First-principles data

formula; system; method; remark; result
AlMe3 adsorbed on α-quartz SiO2(0001) with 9.7 geminal silanols per nm²; coverage 0.70 per nm², intact; RPBE-D3//r²SCAN+rVV10; the same calculation in r2SCAN+rVV10 missed its lab check; ΔE_ads relative to ½ Al2(CH3)6(g) -0.30 eV
H/GaN(000-1); reaction GaCl(g) → GaCl* (adsorption of a growth species), θ_H = 0.75 ML, cell area 1.05 nm²; RPBE//r²SCAN+rVV10; not checked against measurements; adsorption energy E(surface + adsorbate) − E(surface) − E(free adsorbate) -0.65 eV
AlMe2Cl adsorbed on hydroxylated monoclinic HfO2(-111), with 2.3 terminal OH and 2.3 bridging OH per nm²; molecular adsorption, coverage 0.76 nm⁻²; rev-vdW-DF2//r²SCAN+rVV10; not checked against measurements; E_ad with ½ E([AlMe2Cl]2) as the gas-phase reference -1.43 eV